r²SCAN+rVV10 predicts that a freestanding (101)-oriented Hf₀.₅Zr₀.₅O₂ thin film 8 cation layers thick, cut from the ferroelectric orthorhombic Pca2_1 phase (polarization along c, alternating Hf and Zr planes, 3 O replaced by NH per 37 Å² cell on each surface) (remark: not checked against measurements; includes the effect of the field from its faces' net charge; it may have no barrier to the lower form; only metastable) has an excess energy over the most stable geometry identified for the same slab of 39 meV per cation.
LDA on r²SCAN+rVV10 geometries gives an orthorhombic (Pca2_1) Hf₀.₅Zr₀.₅O₂(001) ferroelectric capacitor with O-terminated RuO₂(100) electrodes at zero bias (8 cation planes thick, ordered alloy, rutile RuO2 strained to fit the film, abrupt single-domain model, polarization counted from cubic fluorite, with 1/2 O added for each outermost cation at its top interface, polarized away from the top interface) (remark: not checked against measurements; the film became distorted at an interface; the reference film became distorted at an interface; includes any change in the interface's reconstruction) an oxidation energy of the stoichiometric interface (relative to O₂ at 0 K, uncorrected) of 0.20 eV per O added.
RPBE on rescaled r²SCAN geometries gives an extra B atom in amorphous TaN (in one cell, at the highest saddle of the easiest endless path, with nearby atoms N 2.03, Ta 2.08, Ta 2.13, Ta 2.26, Ta 2.27, Ta 2.28, Ta 2.53 Å away, without zero-point energy) (remark: not checked against measurements; a most stable site has a host atom moved to another place, and a lower one may have been missed; for H in metallic glasses such barriers are mostly above the measured ones; a learned potential made the glass) a diffusion activation energy of 3.28 eV.
DD-PBE0 on HSE06 geometries predicts that a nearest-neighbor Mg_Si–F_C pair in 4H-SiC (4H polytype, charge 0, spin 1/2, on the hexagonal site of C and the quasi-cubic site of Si, about C1 symmetry, nucleus: Mg with 1 F at 2.06 Å and 3 C at 2.06 to 2.07 Å, part of the defect, 3.26 Å from the atom with the most spin) (remark: this charge is never the stable one) has a ²⁵Mg NQCC of 21.8 MHz and a ∫(ρ↑ − ρ↓) dV over the atom's Voronoi cell of 0.029 electrons.
optB88-vdW on rev-vdW-DF2 geometries predicts that an ordered monolayer of the phosphonic acid C6H2F5O3P (R-PO(OH)2 → RPO3H* + ½ H2, R = pentafluorophenyl) on unmodified tungsten (110) (molecular coverage 4.04 nm⁻², 2 per periodic cell) (remark: not checked against measurements; noisy by about 0.05 eV) has a Φ_bare of 5.07 eV.
HSE06 on r²SCAN geometries predicts that an O atom (bonded to 1 Ga and 3 Zn; 1.82 Å from the defect) at an O vacancy with one H 3.7 Å away (charge -1; as H on metal; the missing O was bonded to 1 Ga and 3 Zn; the metals nearest to the vacant site are Ga at 1.3 Å, Ga at 1.7 Å, Zn at 2.3 Å, Zn at 3.3 Å and Zn at 3.4 Å) in a-In–Ga–Zn–O with cation ratio In:Ga:Zn = 1:3:6 (remark: such values missed their lab check; a learned potential made the glass; metals trap two of the electrons, and in HSE06 such forms are almost never as stable as charge +1; the sign means little, as η is near 1) has a ¹⁷O QCC (C_Q) of 2.70 MHz.
HSE06 (relaxed in HSE06) gives fluorine interstitial (F_i) in amorphous Ga₂O₃ (site where it relaxes to a fluoride ion in charge state -1, F coordinated to two Ga atoms at 1.86 and 1.99 Å, EF at the CBM, relative to ½F₂) (remark: a learned potential made the glass; not checked against measurements; one site in one model) a formation energy in charge state -1 of -4.06 eV.
HISS gives an O vacancy near the Al₂O₃/In-terminated InP(001) interface (0.1 Å into the amorphous Al2O3 from interface 1, the upper cation-terminated (001) face of InP against Al2O3, total charge 0, reaction: the O vacancy + H2 → 2 H on its cations) (remark: one path at one site in one model; the products have a lower arrangement; not checked against measurements) a ΔEFS vs. neutral site + H₂(g) of 0.49 eV.
r²SCAN+rVV10 predicts that SiH₂Cl₂ on fluorinated α-Al₂O₃(0001) with 5.1 nm⁻² terminal F and 5.1 nm⁻² bridging F (non-dissociative adsorption, θ = 0.73 nm⁻²) (remark: at best metastable, as a reacted form is lower in r2SCAN+rVV10) has a shortest Cl(adsorbate)-Al(surface) bond length of 2.49 Å, a largest change in Si-Cl bond length on adsorption of 0.095 Å and a largest change in Si-H bond length on adsorption of -0.009 Å.
rev-vdW-DF2 gives the reaction ScCp2* + H* → Sc(Cp)* + CpH* on Sc/Si-terminated ScSi(010) (axes c < a < b) (remark: this method missed its lab check; the path's real top is probably higher; only an estimate, as no saddle converged) an activation energy Ea (reference: reactants adsorbed separately) of 2.46 eV.
r2SCAN meta-GGA predicts that an O atom (bonded to 4 Zn; 3.81 Å from the defect) at an O vacancy (charge +2; the missing O was bonded to 1 Ga and 3 Zn; nearest metals Zn at 1.8 Å, Zn at 2.1 Å, Zn at 2.3 Å, Ga at 2.5 Å and Zn at 3.2 Å) in amorphous Ga-Zn oxide (Ga:Zn = 1:5) (remark: not checked against measurements; a learned potential made the glass; without the cell's charged background, about 0.2 eV higher per unit of positive charge; with the core hole its sign may differ) has an initial-state chemical shift of the O 1s binding energy from its mean in the defect-free film of 0.12 eV and an O 1s BE shift (initial state only, same atom, defective minus pristine) of 0.13 eV.
DD-PBE0 on HSE06 geometries predicts that C on B's site next to Mg on B's site in BN in F-43m (charge -1, spin 1/2, about C1 symmetry, nucleus: B with 4 N at 1.54 to 1.57 Å, 2.31 Å from the atom with the most spin) (remark: this charge is never the stable one) has an isotropic ¹¹B hyperfine coupling constant of 14.6 MHz, a ¹¹B anisotropic hyperfine constant b (A∥ = a + 2b) of 1.27 MHz, a ¹¹B quadrupolar coupling constant CQ of 0.28 MHz and a ∫(ρ↑ − ρ↓) dV over the atom's Voronoi cell of 0.021 electrons.
DD-PBE0 + transition-state theory with r²SCAN prefactors predicts that molecular N₂ trapped interstitially in an amorphous In/Ga/Zn oxide, In:Ga:Zn = 2:1:2 (averaged over void-adjacent sites) (remark: a learned potential made the glass; not checked against measurements; a lower hop is often missed; one hop doesn't show how mobile it is) has a log₁₀(k/s⁻¹) of the lowest-barrier N₂ migration hop at 100 °C, q = 0 of -4.0, a log₁₀(k/s⁻¹) of the lowest-barrier N₂ migration hop at 250 °C, q = 0 of 0.6 and a log₁₀(k/s⁻¹) of the lowest-barrier N₂ migration hop at 400 °C, q = 0 of 3.1.
r2SCAN meta-GGA gives an O atom (bonded to 4 In; 2.46 Å from the defect) at an O vacancy (charge +2; the missing O was bonded to 3 In; nearest metals In at 2.3 Å, In at 2.5 Å, In at 2.8 Å, In at 3.2 Å and In at 3.2 Å) in indium zinc oxide (amorphous, 5 In per 1 Zn) (remark: not checked against measurements; a learned potential made the glass; without the cell's charged background, about 0.2 eV higher per unit of positive charge; with the core hole its sign may differ) an initial-state chemical shift of the O 1s binding energy from its mean in the defect-free film of 0.28 eV and an O 1s BE shift (initial state only, same atom, defective minus pristine) of 0.17 eV.
r²SCAN + Boltzmann transport gives PtCoO₂ in No. 166 (remark: this method missed its lab check) a phonon-limited electrical resistivity along a at 673 K of 5.75 uOhm cm, a phonon-limited electrical resistivity along c at 673 K of 9170 uOhm cm and a ρph,avg at 673 K (average over directions) of 8.62 uOhm cm.
PBEsol on r²SCAN+rVV10 geometries gives a free-standing (-111) film of 6 cation layers cut from monoclinic (P21/c) ZrO2 (2×1 cell, bare, doped with 1 Si for Zr per 89 Å² cell, dopants in the second cation layer) (remark: the same calculation in r2SCAN+rVV10 missed its lab check) a segregation energy E_seg with respect to the middle of the film (negative values favor segregation) of -0.163 eV per Si.
HSE06 hybrid DFT predicts that F_O in distorted-rutile NbO₂ in No. 88 (16f position, CN = 3 (Nb), average neighbour distance 2.08 Å) (remark: a lower state may be missing; a further charge may be stable; this method missed its lab check) has a most positive stable charge of 1 e and a lowest stable charge state of 0.00 e.
r2SCAN meta-GGA gives a Ga atom (bonded to 4 O at 1.81 to 1.87 Å) in a-In–Ga–Zn–O with cation ratio In:Ga:Zn = 2:3:1 (no defects, quench #8) (remark: such values missed their lab check; a learned potential made the glass) a ⁷¹Ga quadrupole coupling constant (C_Q) of -11.0 MHz and a quadrupolar asymmetry of 0.21.
HSE06 ΔSCF gives an N atom (bonded to 4 Ga at 1.89 to 1.96 Å; 3.4 Å from the defect's centre; 1.6 Å into the GaN from the interface at the Ga face (0001) of GaN) at an N vacancy with added F (charge 0; 0.4 Å into the GaN from the interface at the Ga face (0001) of GaN) in a stack of Al2O3 on GaN(0001) (remark: atoms' shifts narrowly missed their lab check; one small model of the interface; the glass has partly ordered) a N 1s core-level shift relative to the mean binding energy inside defect-free GaN of 0.22 eV.
r²SCAN+rVV10 with HSE06 band edges predicts that Sr_As in As₂Se₃ in No. 12 (at the 4i position with 3 Se nearest neighbours, average bond length 2.47 Å, with elemental reservoirs) (remark: not checked against measurements) has a formation energy with the Fermi level at midgap of -3.92 eV and a stable charge state q at midgap EF of -1 e.
harmonic transition-state theory on r²SCAN+rVV10//rev-vdW-DF2 gives the dissociation of adsorbed AlH(CH₃)₂ into adsorbed AlH(CH₃) and CH₃ on Al-terminated Al₃Ti(110) with 8.6 preadsorbed Br atoms per nm² (supercell area of 1.4 nm²) (remark: the same calculation in rev-vdW-DF2 missed its lab check on clean surfaces' barriers; the surface itself rearranges; the layer rearranges into a lower form than its reference; an adsorbed state may be short-lived; the layer has a lower arrangement that the search missed; the barrier may be far too high, as the path may not begin at the reactant's lowest pose; counts from the reactant's rearranged layer; may include a further rebuilding of the surface; only an estimate, as no saddle converged) a log10 of the rate constant of the forward reaction in s⁻¹ at 200 °C of -4.8, a log10 of the rate constant of the forward reaction in s⁻¹ at 300 °C of -2.1 and a log10 of the rate constant of the forward reaction in s⁻¹ at 400 °C of -0.1.
r²SCAN+rVV10 on rescaled rev-vdW-DF2 geometries predicts that N diffusion into the Ru(101̄1) surface (1.5 N atoms/nm², from the lowest-energy site within 2.15 Å below the surface to the lowest-energy site at a depth of 2.15–4.3 Å) (remark: the same calculation in rev-vdW-DF2 missed its lab check) has an overall activation energy (no ZPE) of 1.94 eV.
r²SCAN on r²SCAN+rVV10 geometries gives a surface Co atom (bonded to 9 Co, and to Cl of the adsorbate; level with the adsorbate-free surface's top heavy atom; one of 11 alike) beside reacted SnCl4 (split into Sn (on Co) and 4 × Cl (on Co)) on Co(0001) (clean surface) (θ = 1.19 nm⁻²) (remark: other products may be lower) a Bader atomic charge q(Co) in the electronic ground state of 0.16 e, a QTAIM charge of Co in the presence of the core hole, including the hole's charge of 0.03 e, a local spin moment ms(Co) in the ground state of 1.88 Bohr magnetons, a local spin magnetic moment on Co in the core-hole state of 0.54 Bohr magnetons and a CLS_max − CLS_min for Co 2p3/2 over like atoms (initial state) of 0.07 eV.
HISS predicts that Na on Al's site in wurtzite AlN in P63mc (net spin 1 μB at charge -1 and 0 μB at charge -2) (remark: such values missed their lab check) has an emission FWHM at 0 K for electron capture in charge state -1 of 0.62 eV and an emission linewidth at 0 K for hole capture by the -2 charge state of 0.58 eV.
HISS + transition-state theory with a kT/h prefactor predicts that a defect-free O site near the interface of HfO₂ on the Si(001) substrate (0.1 Å into the amorphous HfO2 from interface 2, the lower (001) face of Si against HfO2, total charge +1, reaction: H in a bond of the channel → H on the interface's O) (remark: one path at one site in one model; an end point may not be fully relaxed; more than one step, with one saddle converged; not checked against measurements) has a decadic logarithm of the forward rate constant in 1/s, corrected for zero-point energy, at 125 °C of -6.3 and a decadic logarithm of the forward rate constant in 1/s, corrected for zero-point energy, at 400 °C of 1.8.
one-shot HSE06 on r²SCAN+rVV10 orbitals and geometries predicts that a free-standing (001) film of 2 cation layers cut from polar orthorhombic (Pca21) HfO2 (polar axis c, 1×2 cell, with 1 × (O²⁻ added on the positive face and O²⁻ taken off on the negative face) per 52 Å² cell, faces named by its polarization as cut) (remark: not checked against measurements; the film left that phase as it relaxed, and what it became depends on the search; rough, as the bare film leaves this phase) has a formation energy per surface charge pair, referenced to the bare film (negative values are favorable) of -0.630 eV.
r²SCAN on HSE06 geometries gives a nearest-neighbor Ta_Zr–Ga_Zr pair in monoclinic ZrO₂ in No. 14 (charge +1, spin 1/2, about C1 symmetry, nucleus: Zr with 7 O at 2.04 to 2.30 Å, 2.3 Å from the atom with the most spin) (remark: a lower, rearranged state exists; the isotropic part lacks core polarization; in a test radical the isotropic part was over 25% off the all-electron value) a ⁹¹Zr anisotropic hyperfine coupling constant b (A∥ = a + 2b) of 0.59 MHz.
transition-state theory on PBEsol with r²SCAN+rVV10's prefactor predicts that a single Pt adatom on graphene under 3% of biaxial tension (remark: the same calculation in r2SCAN+rVV10 missed its lab check on barriers) has a hopping rate per path in the easiest direction at 25 °C of 4.5e+09 s⁻¹, a hopping rate per path in the easiest direction at 100 °C of 1.5e+10 s⁻¹ and a hopping rate per path in the easiest direction at 250 °C of 6.2e+10 s⁻¹.
HSE06 hybrid DFT gives interstitial O near the interface of Al2O3 on Si(001) (1.9 Å into the Si from interface 2, the lower (001) face of Si against Al2O3, bonded to 2 Si at charge 0, bonded to 2 Si at charge -2, Fermi level at the VBM of Si, against O2 molecules) (remark: one site in one model; includes a wider rearrangement of the stack; its rebonding leaves an atom further out short of a bond; not converged with the cell's size; its depth differs with its charge; not checked against measurements) a defect formation energy in charge state -2 of -0.85 eV.
rev-vdW-DF2 gives RhCl(CO)(ads) → Rh(CO)(ads) + Cl(ads) on the Rh(100) surface (remark: this method missed its lab check) an activation energy (Ea) relative to the adsorbed reactant state of 0.15 eV.
HSE06 ΔSCF on r²SCAN+rVV10 geometries predicts that an N atom (in C2H7InNO; bonded to 2 C and In, and to Zn of the surface) of the adsorbed product of the step O-In(NMe2)2* + H2O → O-In(NMe2)(OH)* + HNMe2 (earlier: In(NMe2)3 monomer binds at O-H and loses NMe2 as HNMe2) on hydroxylated wurtzite ZnO(0001), with 5.6 bridging OH per nm² (coverage 0.92 per nm²) (remark: its lab check passed, but had no case like this; the slab has an unscreened polarization field; the slab's own field lowers the top's lines by roughly 0.2 eV against the substrate's; the product may have lower forms) has a N 1s BE (vs. E_vac of the adsorbate-free surface, one-point calibration to experiment) of 401.65 eV.
RPBE on r²SCAN geometries gives vacancy-assisted Si migration in Au in No. 225 (occupying the Au lattice site, associated with a missing Au atom) (remark: not checked against measurements; the host rearranges differently round the pair and the lone vacancy) a solute–vacancy binding enthalpy at 0 K (positive when the pair is bound) of 0.17 eV.